Q: What does DFT-r2SCAN give for trigonal intermetallic Pd7Pt4Cu (P-3m1, no. 164)?
A: The volume per atom is 15 Å^3/atom.

Q: What does DFT-r2SCAN give for rhombohedral calcium nickel antimonide CaNi2Sb (R-3m, no. 166)?
A: The total DOS at the Fermi energy calculated with SOC is 0.57 per eV per atom.

Task: estimate the DFT-r2SCAN result for monoclinic cesium aluminum oxide Cs3AlO3 (P21/c, no. 14).
Answer: minimum aluminum–oxygen bond distance d_min 1.75 angstrom and minimum cesium–oxygen bond distance d_min 2.79 angstrom

Q: What does DFT-r2SCAN give for rhombohedral intermetallic Y4Pd2Ag (R-3m, no. 166)?
A: The ρλ along the worst axis is 17.7 ×10⁻¹⁶ Ω m².

Task: estimate the DFT-r2SCAN result for triclinic Mg2(SO3)(SO4) (P-1, no. 2).
Answer: distance to the convex hull 104 meV/atom, atomisation energy per atom 4.66 eV atom⁻¹ and ρ_calc 2.64 g/cc

Q: What does DFT-r2SCAN give for Ca8Mg (I4/mmm)?
A: The shortest Ca–Ca bond length is 3.70 angstrom and the minimum calcium–magnesium bond distance d_min is 3.76 angstrom.

Q: What does DFT-r2SCAN give for BaSrCa2Ni (P4/mmm) (remark: metallic, and in good metals electrons carry most of the heat)?
A: The bulk-to-shear modulus ratio is 1.81, the longitudinal sound velocity is 3.43 km/s, the transverse wave speed cT is 1.93 km/s, the average sound velocity is 2.15 km/s, the Debye temperature θD is 187 K and the glass limit of κ_lat is 0.35 W/(m·K).

Task: estimate the DFT-r2SCAN result for tetragonal francium potassium nitride FrKN4 (I41/amd, no. 141).
Answer: net spin magnetisation including spin-orbit coupling 1.59 μB per formula unit

Q: What does r2SCAN+U give for monoclinic rubidium neptunium vanadium oxide RbNpV2O8 (C2/m, no. 12)?
A: The volume per atom is 19 Å^3/atom.

Q: What does DFT-HSE06 give for KBeScF6 (P21/m)?
A: The theoretical minimum direct band gap is 8.68 eV and the theoretical Eg (with SOC) is 8.68 eV.

Q: What does DFT-r2SCAN give for monoclinic calcium thiocyanate (Ca(SCN)2) (C2/c, no. 15)?
A: The mean Ca Bader volume is 13.4 Å^3, the mean C Bader volume is 9.7 Å^3, the mean N Bader volume is 17.7 Å^3 and the mean S Bader volume is 26.6 Å^3.

Q: What does r2SCAN+rVV10 give for orthorhombic intermetallic FrLi2Bi (Pmmn, no. 59)?
A: The mean Fr Bader volume is 51.4 Å^3, the mean Li Bader volume is 4.6 Å^3 and the mean Bi Bader volume is 74.6 Å^3.

Q: What does DFT-r2SCAN give for tetragonal neptunium plutonium sulfide Np4PuS10 (I4/m, no. 87)?
A: The number of 3p electrons per sulfur atom in filled states is 4.4 and the S 3p-band center vs. VBM (occupied states) is -2.42 eV.

Task: estimate the DFT-r2SCAN result for tetragonal intermetallic Y2CuGa2 (P4/mbm, no. 127).
Answer: Bader partial charge averaged over Y sites 1.51 e, Bader partial charge averaged over Cu sites -0.74 e and Bader partial charge averaged over Ga sites -1.14 e

Task: estimate the DFT-r2SCAN result for Ta2Fe3Ga (P63/mmc) (remark: metallic, and in good metals electrons carry most of the heat).
Answer: bulk-to-shear modulus ratio 1.78, longitudinal sound velocity 5.20 km/s, transverse wave speed cT 2.95 km/s, average sound velocity 3.28 km/s, Debye temperature θD 409 K and glass limit of κ_lat 1.1 W/(m·K)

Task: estimate the DFT-r2SCAN result for orthorhombic intermetallic TaV6W5 (Immm, no. 71).
Answer: G 51.4 GPa, Young's modulus of elasticity 144 GPa, Poisson coefficient 0.40, ρ_calc 13.3 g/cc, incompressibility K 247 GPa and universal anisotropy index A^U 0.94